Calculations on nitrogen incorporated in place of oxygen in the amorphous In2O3 network (charge +1, as N bonded to an O, with O bonded to In at 2.20 Å, In at 2.32 Å, In at 2.46 Å, and N bonded to In at 2.09 Å, In at 2.15 Å, In at 2.18 Å) with r2SCAN meta-GGA (remark: a learned potential made the glass) yield a O-N bond length of 1.457 Å, a highest harmonic wavenumber of the defect's atoms, with the host held of 933 cm-1, a Bader charge of that O of -0.87 e and a Bader charge of that N of -0.88 e.
Calculations on Ni migration by the interstitial mechanism in W2C (space group P-31m) with optB86b-vdW on r2SCAN geometries (remark: not checked against measurements) yield a migration barrier (within the (001) plane) of 2.15 eV, a migration barrier (in all three dimensions) of 2.53 eV and a solution energy at the highest saddle (against bulk Ni) of 4.34 eV.
With r2SCAN + a Boltzmann-Landauer line model, we obtain for a polycrystalline bcc Mo interconnect line with a 2 nm nonconducting liner (trench depth = 2 × width, 295 K, diffuse wall scattering, grains as long as the line is wide) (remark: not checked against measurements; some of the line model's inputs missed their lab checks; the grain boundaries' resistance may not be converged) a resistance per length (10 nm wide trench) of 2550 Ω/μm, a resistance per length (15 nm wide trench) of 573 Ω/μm, a resistance per length (20 nm wide trench) of 227 Ω/μm and a resistance per length (50 nm wide trench) of 18.3 Ω/μm.
Calculations on a 3-layer stack of GaSe in AbbA CaaC AccA stacking (bottom-up stacking notation, uppercase anions) with HSE06-D3(BJ) on r2SCAN+rVV10 geometries (remark: not checked against measurements) yield an electrostatic potential step (vacuum above minus below) of 14.9 mV and an out-of-plane 2D polarization (positive upward) of 0.132 pC/m.